Simulation summary

## MgZnSi2O6 (space group C2/c), (001) surface, 5.0 Å film
N12 results
computed band gap: 3.05 eV

## Ga6Ni5 (space group #71)
vdW-DF-C09 results
computed band gap: 0.00 eV

## GaNi2La (11-20) (space group #166), 12.4 Å film
HSEsol results
computed band gap: 0.00 eV

## InAgY4 (1 1 0) (space group #123), 5.0 Å film
LDA results
computed band gap: 0.00 eV

## SrAg2Te2 (space group P-3m1), (11-20) surface, 9.3 Å film
r2SCAN results
computed band gap: 1.69 eV

## SnAu2Sb (11-20) (space group #166), 14.2 Å film
HSE06 results
computed band gap: 0.00 eV

## ZnSn2O3 (space group #31), two-dimensional structure, 2 layers
HSE06+D3(BJ) results
computed band gap: 2.50 eV

## Ir7Rh3 (space group C2/m), (010) surface, 3.8 Å film
HSE06 results
computed band gap: 0.00 eV

## Ba5Sb2O2 (space group #12)
HSE06 results
computed band gap: 1.59 eV

## NbTaSi (1 1 0) (space group #69), 8.8 Å film
optB88-vdW results
computed band gap: 0.00 eV

## SnCuBa (1 1 0) (space group #12), 16.6 Å film
LDA results
computed band gap: 0.00 eV

## monoclinic Co2NiSe4 (0 0 1), 5.3 Å film
PBEsol+DMFT results
computed band gap: 0.00 eV

## GaI2 (gallium(II) iodide) (space group #5), (1 0 0)-oriented surface, 12.4 Å film
r²SCAN+rVV10 results
computed band gap: 2.75 eV

## PtMnSe4 (space group #12), two-dimensional structure, 1 layer
sX-LDA results
remark: not the ground state
computed band gap: 0.00 eV

## In3Cu2Au3Pd (space group #189)
BLYP results
computed band gap: 0.00 eV

## CoSn2 (cobalt distannide), (100) slab, about 13 Å thick, with Zr for the outermost Sn
HSE06 results
computed band gap: 0.00 eV

## Sr3BaSe3Te (space group #47)
PBEsol results
computed band gap: 1.70 eV

## Al4InN2P3 (11-20) (space group #160), 3.6 Å film
HSE12s+SOC results
computed band gap: 2.71 eV

## In2MgSr8 (0 0 1) (space group #71), 16.1 Å film
r²SCAN+D3(BJ) results
computed band gap: 0.00 eV

## VKCl6 (space group #216)
HISS results
computed band gap: 2.45 eV

## Ge2Si10H3, sheet, with Cl for the outermost H
HSE06 results
computed band gap: 1.17 eV

## Ba4Mg4As3PO2 (space group Amm2)
HSE06 results
computed band gap: 0.94 eV

## PdPt2Sr6 (10-11) (space group #162), 14.1 Å film
HSE06 results
computed band gap: 0.00 eV

## AlAuNiZr (11-20) (space group #164), 10.6 Å film
r²SCAN+rVV10 results
computed band gap: 0.00 eV

## Ga2Nb2Hf (1 0 0) (space group #127), 10.5 Å film
HISS results
computed band gap: 0.00 eV

## Zn2Co5Mn (space group #139)
HSE06 results
computed band gap: 0.00 eV

## SnCo2Zr2 (space group #127)
HSE06 results
computed band gap: 0.00 eV

## PdRh2La2 (1 0 0) (space group #127), 7.4 Å film
r²SCAN+SOC results
computed band gap: 0.00 eV

## ordered Cd0.5Zn0.5Te (0 1 0) (space group #26), 7.7 Å film
HSE06 results
computed band gap: 2.42 eV

## ZnCoRhTi (space group #216)
LDA results
computed band gap: 0.00 eV

## Cd2Si2PAs3 (space group #5)
LDA results
computed band gap: 0.94 eV

## ZrB2 (zirconium diboride), (10-11) slab, about 13 Å thick, with Hf for the outermost Zr
HSE06 results
computed band gap: 0.00 eV